DFT results

r2SCAN+rVV10 run on polar orthorhombic (Pca21) Hf0.5Zr0.5O2 with Gd on 6.25% of the cation sites and Ta on 6.25% of the cation sites, stress-free, one quasi-random Hf14Zr14Gd2Ta2O64 cell, uniform polarization reversal through the tetragonal structure (remark: not checked against measurements) finished: energy of the switched state relative to the initial state, with the dopant sites unchanged = -4.7 meV per formula unit, spontaneous polarisation along c, taken as half the switched charge = 53.1 μC cm⁻²
r2SCAN+rVV10 run on vacancy-compensated Sc-doped Pca2₁ ZrO2, Sc on 6.25% of cation sites and vacancies on 1.56% of O sites, (001) film at +2% biaxial strain, one quasi-random Zr30Sc2O63 cell, uniform polarization reversal with the polar and spacer layers swapping roles (remark: not checked against measurements) finished: energy of the switched state relative to the initial state, with the dopant sites unchanged = 6.8 meV per formula unit, spontaneous polarisation along c, taken as half the switched charge = 41.9 μC cm⁻²
LDA run on ferroelectric orthorhombic phase of HfO2 with 12.5% Si on cation sites, the dopants filling neighbouring cation layers perpendicular to [100] one after another, stress-free, Hf28Si4O64 cell, uniform polarization reversal with the polar and spacer layers swapping roles (remark: not checked against measurements) finished: energy of the switched state relative to the initial state, with the dopant sites unchanged = 26.5 meV per formula unit, spontaneous polarisation along c, taken as half the switched charge = 40.0 μC cm⁻²
LDA run on wurtzite-type AlN with lanthanum on 25% of the cation sites, filling adjoining basal planes sequentially, stress-free, Al36La12N48 cell, uniform polarization reversal through the layered hexagonal structure (remark: not checked against measurements) finished: energy of the switched state relative to the initial state, with the dopant sites unchanged = 0.9 meV per formula unit, spontaneous polarisation along c, taken as half the switched charge = 114.0 μC cm⁻²
LDA run on polar orthorhombic HfO2 (space group Pca2_1) with 12.5% of the cations replaced by Gd and 12.5% by Ta, stress-free, one quasi-random Hf24Gd4Ta4O64 cell, uniform polarization reversal with the polar and spacer layers swapping roles (remark: not checked against measurements) finished: energy of the switched state relative to the initial state, with the dopant sites unchanged = -7.9 meV per formula unit, spontaneous polarisation along c, taken as half the switched charge = 55.6 μC cm⁻²
PBEsol run on polar orthorhombic (Pca21) HfO2 with Gd on 3.12% of the cation sites and Nb on 3.12% of the cation sites, stress-free, one quasi-random Hf30GdNbO64 cell, uniform polarization reversal with the polar and spacer layers swapping roles (remark: not checked against measurements) finished: energy of the switched state relative to the initial state, with the dopant sites unchanged = 0.4 meV per formula unit, spontaneous polarisation along c, taken as half the switched charge = 54.1 μC cm⁻²
r2SCAN run on polar o-HfO2 co-doped with cation-site Sc (12.5%) and anion-site F (6.25%), stress-free, one quasi-random Hf28Sc4O60F4 cell, uniform polarization reversal with the polar and spacer layers swapping roles (remark: not checked against measurements) finished: energy of the switched state relative to the initial state, with the dopant sites unchanged = 56.2 meV per formula unit, spontaneous polarisation along c, taken as half the switched charge = 48.4 μC cm⁻²
PBEsol run on vacancy-compensated Mg-doped Pca2₁ HfO2, Mg on 6.25% of cation sites and vacancies on 3.12% of O sites, stress-free, one quasi-random Hf30Mg2O62 cell, uniform polarization reversal with the polar and spacer layers swapping roles (remark: not checked against measurements) finished: energy of the switched state relative to the initial state, with the dopant sites unchanged = 36.2 meV per formula unit, spontaneous polarisation along c, taken as half the switched charge = 46.7 μC cm⁻²
LDA run on aluminum-substituted HfO2 in the ferroelectric o-phase (Pca21) with a cation doping level of 6.25%, a compensating vacancy concentration of 1.56% of O sites and sequential dopant filling of adjacent (001) cation layers, stress-free, Hf30Al2O63 cell, uniform polarization reversal with the polar and spacer layers swapping roles (remark: not checked against measurements) finished: energy of the switched state relative to the initial state, with the dopant sites unchanged = 29.5 meV per formula unit, spontaneous polarisation along c, taken as half the switched charge = 50.9 μC cm⁻²
LDA run on polar orthorhombic (Pca21) HfO2 with Gd on 6.25% of the cation sites and Nb on 6.25% of the cation sites, stress-free, one quasi-random Hf28Gd2Nb2O64 cell, uniform polarization reversal with the polar and spacer layers swapping roles (remark: not checked against measurements) finished: energy of the switched state relative to the initial state, with the dopant sites unchanged = -1.7 meV per formula unit, spontaneous polarisation along c, taken as half the switched charge = 56.5 μC cm⁻²
r2SCAN run on vacancy-compensated Ba-doped Pca2₁ HfO2, Ba on 9.38% of cation sites and vacancies on 4.69% of O sites, stress-free, one quasi-random Hf29Ba3O61 cell, uniform polarization reversal with the polar and spacer layers swapping roles (remark: not checked against measurements; a more distorted form of the stress-free polar phase is lower; includes an atom's hop to another site) finished: energy of the switched state relative to the initial state, with the dopant sites unchanged = 7.5 meV per formula unit, spontaneous polarisation along c, taken as half the switched charge = 40.8 μC cm⁻²
r2SCAN run on Sb-substituted wurtzite AlN (16.7% cation-site substitution), stress-free, one quasi-random Al40Sb8N48 cell, uniform polarization reversal through the layered hexagonal structure (remark: not checked against measurements) finished: energy of the switched state relative to the initial state, with the dopant sites unchanged = -8.8 meV per formula unit